{"compound": "WSCl4", "space_group": "P-1", "system": "at p = 1.5 GPa", "method": "r2SCAN+D3(BJ)", "computed energy band gap [eV]": 1.9}
{"compound": "Sn4S2TeSe", "space_group": "Pm", "method": "DSH", "computed energy band gap [eV]": 0.7}
{"compound": "lead oxide PbO", "space_group": "Pnma", "system": "at p = 1 GPa", "method": "HSE06", "computed energy band gap [eV]": 2.5, "experiment": "PbO (phase not stated) at ambient pressure: band gap 2.76 eV"}
{"compound": "tungsten chloride WCl6", "space_group": "R-3", "method": "rev-vdW-DF2", "computed energy band gap [eV]": 1.6}
{"compound": "Mn3ZnC", "space_group": "Pm-3m", "system": "+2.4% biaxial strain in the (110) plane", "method": "r²SCAN", "computed energy band gap [eV]": 0.0}
{"compound": "4H-ZnS", "space_group": "P63mc", "system": "+0.8% uniaxial strain along [0001]", "method": "WC", "computed energy band gap [eV]": 2.4, "experiment": "unstrained ZnS (4H, P63mc): band gap 3.85 eV"}
{"compound": "FrNa2I2Br", "space_group": "Cm", "method": "r2SCAN+SOC", "computed energy band gap [eV]": 3.4}
{"compound": "Ca4Bi2O", "space_group": "I4/mmm", "method": "PBEsol", "computed energy band gap [eV]": 0.7}
{"compound": "BaSrWAlO6", "space_group": "F-43m", "method": "WC", "computed energy band gap [eV]": 0.0}
{"compound": "sodium magnesium arsenide NaMgAs", "space_group": "P4/nmm", "method": "RS-DDH", "computed energy band gap [eV]": 1.8}
{"compound": "half-Heusler ZrCoSb", "space_group": "F-43m", "method": "RS-DDH", "computed energy band gap [eV]": 1.4}
{"compound": "Mo-W-Pt compound Mo3W3Pt2", "space_group": "R32", "method": "HSE06", "computed energy band gap [eV]": 0.0}